AgGe (Cmcm) / HSE06 / calculated VBM–CBM gap: 0.00 eV